Calculated properties

diamond cubic Si [Fd-3m], Sn on Si's site next to interstitial H, net spin 1 μB at charge 0 and 0 μB at charge -1 | r²SCAN (remark: one charge is never the lowest (negative U); this method missed its lab check) | transition level above valence band (0/-1): 0.38 eV | transition level below conduction band (0/-1): 0.40 eV
monoclinic ZrO2 [P21/c], W on Zr's site, net spin 0 μB at charge +2 and 1 μB at charge +1 | DD-r²SCAN | transition level above valence band (+2/+1): 3.23 eV | transition level below conduction band (+2/+1): 2.78 eV
4H-silicon carbide, (F_C + N_C) complex, lowest formation energy configuration for each q | DD-r²SCAN (remark: not checked against measurements) | transition level above valence band (0/-1): 3.16 eV | pressure coefficient of the transition level's height above the valence band (0/-1): 4 meV/GPa | pressure coefficient of the transition level's depth below the conduction band (0/-1): -1 meV/GPa
alpha-silicon nitride [P31c, trigonal], Fe_i center | r²SCAN with HSE06 band edges (remark: a lower state may be missing; less sure for a partly filled d or f shell; the host's gap may be too narrow) | transition level above valence band (+2/+1): 1.80 eV | transition level below conduction band (+2/+1): 4.33 eV | transition level above valence band (+1/0): 4.71 eV | transition level below conduction band (+1/0): 1.42 eV | transition level above valence band (0/-2): 4.81 eV | transition level below conduction band (0/-2): 1.32 eV
IGZO (InGaZnO4) [P2/m, monoclinic], (N_O + N_O) complex, cation-ordered supercell, global-minimum configuration found per charge state | DD-r²SCAN (remark: its two charges lie on unlike sites or axes; not checked against measurements) | transition level above valence band (+1/-1): 2.64 eV | pressure coefficient of the transition level's height above the valence band (+1/-1): -2 meV/GPa | pressure coefficient of the transition level's depth below the conduction band (+1/-1): 25 meV/GPa
monoclinic hafnium dioxide [P2_1/c, monoclinic], W_i center | G0W0@r²SCAN + r²SCAN relaxation energies (remark: a lower state may be missing; spin-orbit coupling matters here, and is left out; less sure for a partly filled d or f shell; an unsure finite-size correction; a charge may not be stable; the host's gap may be too narrow; not converged with the cell's size; not checked against measurements) | transition level above valence band (+5/+4): 2.06 eV | transition level above valence band (+4/+3): 2.24 eV
Nb-for-W substitution in a freestanding 2H-phase WTe2 monolayer | rev-vdW-DF2 (remark: depends on the cell's size; a carrier spreads over the cell; such values missed their lab check) | transition level above valence band (0/-1): 0.35 eV | transition level below conduction band (0/-1): 0.75 eV | transition level relative to the vacuum level (0/-1): -4.55 eV
HfZrO4 [P21], P on Zr's site, an ordered alloy | r²SCAN with HSE06 band edges (remark: the host's gap may be too narrow; this method missed its lab check) | transition level above valence band (+1/-1): 3.25 eV | transition level below conduction band (+1/-1): 2.46 eV
Re on Hf's site beside a vacancy of S in free-standing monolayer 1T-HfS2 | r²SCAN+rVV10 with spin–orbit coupling (remark: such values missed their lab check) | transition level above valence band (0/-1): 1.38 eV | transition level below conduction band (0/-1): 0.19 eV | transition level relative to the vacuum level (0/-1): -5.26 eV
tetragonal stannous oxide, Al_Sn center | r²SCAN+rVV10 with HSE06 band edges + a hydrogenic model with r²SCAN's band mass (remark: an unsure finite-size correction; this method missed its lab check) | transition level above valence band (+1/0): 0.26 eV | transition level below conduction band (+1/0): 0.01 eV
rutile stannic oxide [P4_2/mnm, tetragonal], Co_Sn center | HSE (remark: less sure for a partly filled d or f shell; a charge may not be stable; the carriers may be the host's own; the host's gap may be too narrow; this method missed its lab check) | transition level above valence band (+3/0): 0.16 eV | transition level below conduction band (+3/0): 2.70 eV
ceria (cerium(IV) oxide) [Fm-3m, cubic], As_i center | DD-RSH-CAM (remark: a lower state may be missing; r2SCAN misplaces the host's 4f levels; an unsure finite-size correction; this method missed its lab check) | transition level above valence band (+5/+3): 2.25 eV | transition level below conduction band (+5/+3): 2.89 eV
substitutional Mn on the W site next to Se vacancy in freestanding 2H-WSe2 monolayer | dielectric-dependent range-separated hybrid r²SCAN (remark: such values missed their lab check) | transition level above valence band (+1/0): 0.40 eV | transition level below conduction band (+1/0): 2.18 eV | transition level relative to the vacuum level (+1/0): -5.37 eV | transition level above valence band (0/-1): 1.60 eV | transition level below conduction band (0/-1): 0.98 eV | transition level relative to the vacuum level (0/-1): -4.17 eV
w-aluminum nitride, Zn_Al center, net magnetization 1 μB (q = 0), 0 μB (q = -1) | r²SCAN (remark: this method missed its lab check) | transition level above valence band (0/-1): 0.55 eV | transition level below conduction band (0/-1): 4.36 eV; vs experiment: AlN (wurtzite, P63mc): defect level above the valence band = 740 meV, or 0.74 eV (film, for Zn, acceptor, photoluminescence)
O substituting for Cl in an isolated β-ZrNCl monolayer | r²SCAN+rVV10 with spin–orbit coupling (remark: such values missed their lab check) | transition level above valence band (+2/+1): -0.45 eV | transition level below conduction band (+2/+1): 2.64 eV | transition level relative to the vacuum level (+2/+1): -7.39 eV | transition level above valence band (+1/-1): 0.31 eV | transition level below conduction band (+1/-1): 1.88 eV | transition level relative to the vacuum level (+1/-1): -6.64 eV
BN [F-43m], Y on B's site | r²SCAN with HSE06 band edges + a polaron self-interaction correction (remark: not converged with the cell's size; less sure for a partly filled d or f shell; the host's gap may be too narrow) | transition level above valence band (+1/0): 0.63 eV | transition level below conduction band (+1/0): 5.16 eV